Sc<sub>2</sub>RuPt (P4/mmm) was studied in r2SCAN meta-GGA, where its wavelength of the reflectance dip equals 460 nm and its dip reflectance equals 39 %. Pd2CuGa6 (P-3m1) was studied in r2SCAN meta-GGA, where its wavelength of the reflectance dip equals 530 nm and its dip reflectance equals 58 %. Within r2SCAN meta-GGA, Ca<sub>2</sub>InSi<sub>2</sub> (Cmmm) is found to have a wavelength of the reflectance dip of 540 nm and a dip reflectance of 42 %. La3Rh3Te4 (I-43d) was studied in r2SCAN meta-GGA, where its wavelength of the reflectance dip equals 540 nm and its dip reflectance equals 34 %. Within r2SCAN meta-GGA, Hf<sub>3</sub>NbN (Pm-3m) is found to have a wavelength of the reflectance dip of 420 nm and a dip reflectance of 46 %. Sr2Pd4As3P (P-4m2) was studied in r2SCAN meta-GGA, where its wavelength of the reflectance dip equals 410 nm and its dip reflectance equals 21 %. KTl3(CO3)4 (R32) was studied in r2SCAN meta-GGA, where its wavelength of the reflectance dip equals 460 nm and its dip reflectance equals 9 %. Sr<sub>2</sub>Pd<sub>3</sub>P<sub>3</sub> (Immm) was studied in r2SCAN meta-GGA, where its wavelength of the reflectance dip equals 540 nm and its dip reflectance equals 35 %. ordered Sn<sub>0.5</sub>Ge<sub>0.5</sub>P (Ima2) was studied in r2SCAN meta-GGA, where its wavelength of the reflectance dip equals 720 nm and its dip reflectance equals 49 %. Within r2SCAN meta-GGA, Ba<sub>2</sub>Zn<sub>3</sub>In<sub>4</sub>Ga (P-4m2) is found to have a wavelength of the reflectance dip of 540 nm and a dip reflectance of 54 %. BaCaGaGe (Amm2) was studied in r2SCAN meta-GGA, where its wavelength of the reflectance dip equals 440 nm and its dip reflectance equals 38 %. Within r2SCAN meta-GGA, SrPdCuSb<sub>2</sub> (P4/nmm) is found to have a wavelength of the reflectance dip of 500 nm and a dip reflectance of 29 %. Within r2SCAN meta-GGA, Bi<sub>2</sub>ZrF<sub>11</sub> (Ibam) is found to have a wavelength of the reflectance dip of 560 nm and a dip reflectance of 3 %. CaY<sub>2</sub>ScS<sub>4</sub> (P2/m) was studied in r2SCAN meta-GGA, where its wavelength of the reflectance dip equals 440 nm and its dip reflectance equals 3 %. CaRuGa<sub>2</sub> (Pnma) was studied in r2SCAN meta-GGA, where its wavelength of the reflectance dip equals 470 nm and its dip reflectance equals 43 %. Ca<sub>2</sub>ZnGa (Fm-3m) was studied in r2SCAN meta-GGA, where its wavelength of the reflectance dip equals 530 nm and its dip reflectance equals 50 %. NiMn<sub>2</sub>Se<sub>4</sub> (Fd-3m) was studied in r2SCAN meta-GGA, where its wavelength of the reflectance dip equals 740 nm and its dip reflectance equals 33 %. Within r2SCAN meta-GGA, LaMg<sub>4</sub>Ge<sub>2</sub> (P4<sub>2</sub>/mnm) is found to have a wavelength of the reflectance dip of 480 nm and a dip reflectance of 51 %. Within r2SCAN meta-GGA, ScVRh<sub>4</sub>Ga<sub>2</sub> (P4/mmm) is found to have a wavelength of the reflectance dip of 480 nm and a dip reflectance of 39 %. Within r2SCAN meta-GGA, BaCaGa (P4/nmm) is found to have a wavelength of the reflectance dip of 520 nm and a dip reflectance of 45 %. Nb<sub>3</sub>CoAl<sub>3</sub>Si<sub>2</sub> (P-62m) was studied in r2SCAN meta-GGA, where its wavelength of the reflectance dip equals 740 nm and its dip reflectance equals 56 %. SrRu<sub>4</sub>Ge<sub>6</sub> (I-42m) was studied in r2SCAN meta-GGA, where its wavelength of the reflectance dip equals 650 nm and its dip reflectance equals 41 %. Y2RuGa6 (P-3m1) was studied in r2SCAN meta-GGA, where its wavelength of the reflectance dip equals 550 nm and its dip reflectance equals 54 %. Within r2SCAN meta-GGA, LaCu<sub>2</sub>InSn (P4/nmm) is found to have a wavelength of the reflectance dip of 400 nm and a dip reflectance of 43 %.